At the r²SCAN level, the (118) surface of Y2Zn4ThO4S5 (P-4m2) shows a γ_surf of 0.82 J/m^2.
According to r²SCAN, the (710) surface of Mg5Zn2O7 (magnesium zinc oxide) (Cmc21) has a γ_surf of 1.38 J/m^2.
At the r²SCAN level, the (100) surface of GeB4O7 (Pmn21) shows a γ_surf of 0.55 J/m^2.
At the r²SCAN level, the (221) surface of SrMgB2O5 (C2/c) shows a γ_surf of 0.85 J/m^2.
According to r²SCAN, the (40-1) surface of HfNb11N20 (hafnium niobium nitride) (Pm) has a γ_surf of 1.01 J/m^2.
At the r²SCAN level, the (11-20) surface of wurtzite BeTe (P63mc) shows a γ_surf of 0.40 J/m^2.
According to r²SCAN, the (10-1) surface of Si3O6S (P21) (remark: may be polar) has a γ_surf of 1.53 J/m^2.
At the r²SCAN+rVV10 level, the (110) surface of A15 Nb3Ge (Pm-3n) shows a γ_surf of 2.34 J/m^2.
According to r²SCAN, the (101) surface of Ni3Os2Al6 intermetallic (Immm) (non-spin-polarized) has a γ_surf of 2.13 J/m^2.
At the r²SCAN level, the (10-10) surface of Be3TaN3 (beryllium tantalum nitride) (P63/mmc) shows a γ_surf of 2.06 J/m^2.
At the r²SCAN level, the (110) surface of HfNi4As2 (hafnium nickel arsenide) (P42/mnm) (non-spin-polarized) shows a γ_surf of 1.54 J/m^2.
At the r²SCAN level, the (401) surface of Sc5HfN4 (C2/m) shows a γ_surf of 1.81 J/m^2.